Formula & Symmetry & Theory & Result \\
\hline
Sc4FeTe & C2/c & PBEsol+DMFT & largest paramagnetic-state d-shell local moment at long times 0.073 Bohr magnetons; largest instantaneous d-shell magnetic moment 1.738 Bohr magnetons; quasiparticle mass renormalization 1.020 \\
Fe$_{5}$Ni$_{4}$ & I4/mmm & PBEsol+DMFT & largest paramagnetic-state d-shell local moment at long times 2.097 Bohr magnetons; largest instantaneous d-shell magnetic moment 2.526 Bohr magnetons \\
Hf$_{3}$Pt$_{2}$NiAl$_{3}$ & P$\bar{6}$2m & PBEsol+DMFT & largest paramagnetic-state d-shell local moment at long times 0.034 Bohr magnetons; largest instantaneous d-shell magnetic moment 0.985 Bohr magnetons; quasiparticle mass renormalization 1.024 \\
CaTiGe$_{2}$O$_{7}$ & C2 & PBEsol+DMFT & largest paramagnetic-state d-shell local moment at long times 0.000 Bohr magnetons; largest instantaneous d-shell magnetic moment 1.154 Bohr magnetons \\